r²SCAN run on AlF₆KNa₂ in R3, (10-11) slab (remark: perhaps lowered by a distortion) finished: E_surf = 0.95 J/m^2
Boltzmann equation in r2SCAN run on Mg5SeS4 in R3m, temperature: 300, grain: 20 finished: average lattice thermal conductivity at room temperature from the Boltzmann transport equation with r2SCAN = 18.93 W/(m·K), lowest principal lattice thermal conductivity at room temperature from the phonon Boltzmann equation with r2SCAN force constants = 9.96 W/(m·K), κL,max/κL,min at room temperature (r2SCAN, BTE) = 2.35, ⟨Γ/ω⟩ (phonon BTE, r2SCAN, 300 K) = 0.66 %, off-diagonal share of the lattice thermal conductivity at room temperature from r2SCAN Boltzmann transport = 0.83 %, r²SCAN κl,avg at room temperature and grain size d = 20 nm = 5.7 W/(m·K)
Boltzmann equation in r2SCAN+rVV10 run on HfMnSe₆Si₂ in R3, temperature: 300 (remark: without scattering by spins) finished: average lattice thermal conductivity at room temperature from the Boltzmann transport equation with r2SCAN = 3.05 W/(m·K), lowest directional κL at room temperature (r2SCAN+vdW) = 1.21 W/(m·K), κL,max/κL,min at room temperature (r2SCAN, BTE) = 3.29
r²SCAN run on N₂O₃Zr₃ in Cmcm finished: net magnetic moment μ = 0.00 Bohr magnetons per atom